When the (103) facet of Ni₂LaSi₂ (I4/mmm) (top layer Ni, then Si) is calculated with DFT (r2SCAN), the tensile surface stress averaged over directions is 0.0 N/m.

When a neutral P vacancy (VP) in AgPd₅P (P4/mmm) (P-rich) is calculated with DFT (r2SCAN), the unrelaxed formation energy is 3.41 eV and the change of net moment is 0.0 μB.

When a N-on-B antisite defect (NB) in Mg₈B₅N₁₀I (Imma) (site 8h at 0 0.04 0.65) is calculated with r2SCAN with HSE06 band edges (remark: further charges may be stable), the zero phonon line (hole capture at charge 0) is 2.02 eV, the relaxation energy (hole capture at charge 0) is 1.30 eV, the mean phonon energy (hole capture at charge 0) is 88 meV, the lower bound on the Huang Rhys factor (hole capture at charge 0) is 14.8 and the classical barrier to nonradiative capture (hole capture at charge 0) is 0.10 eV.

When a Ta-for-Al substitution (TaAl) in sapphire (Al₂O₃) is calculated with r2SCAN with HSE06 band edges, the emission width at 300 K (hole capture at charge +1) is 0.80 eV.

We ran r2SCAN+rVV10 on AgSb (Cmcm) and found that its formation energy is 0.10 eV per atom.

We ran DFT (r2SCAN) on the (110) facet of IrCuSr₃O₆ (C2/c) (top layer Cu, then O, from the bulk band edges) and found that its ionization potential is 3.79 eV.

We ran DFT (r2SCAN) on the (101) facet of CoCu₂Sr₂O₂S₂ (I4/mmm) (top layer S, then Cu, from the bulk band edges) and found that its electron affinity is 2.56 eV.

We ran r2SCAN+rVV10 on the (-111) facet of C₂₆H₂₈CdN₄O₈ (P-1) (top layer H, then H (out of C₃H), C, HO (out of H₂O₂N), H (out of CH₃), CH₂ (out of CH₃), H, HO, HON (out of H₂O₂N), CH, H, CH₂, 3 C (out of C₃H), N, C₃H and 3 C, from the bulk band edges) and found that its electron affinity is 2.42 eV.

When the (010) facet of CrAgP₂S₆ (P2/c) (top layer Ag, then 2 S, from the bulk band edges) is calculated with hybrid DFT (HSE06), the ionization potential is 6.23 eV.

We ran r2SCAN+rVV10 on a neutral Zr vacancy (VZr) in ZrSe₅ (Cmcm) (Zr-rich) (remark: Another defect let the crystal relax to a form that is 6 meV per atom lower, so the crystal is unstable at 0 K, and these numbers are for the undistorted form) and found that its unrelaxed formation energy is 8.13 eV.

When the (10-11) facet of Ni₃Gd (R-3m) (top layer half a layer of Gd, then Ni) is calculated with DFT (r2SCAN), the outer atoms move out from slab middle (Gd) is -0.34 Å.

When the (001) surface of NiSb2F8 (C2/c) (ending in F over F) is calculated with r2SCAN+U, the calculated gap at face is 4.00 eV.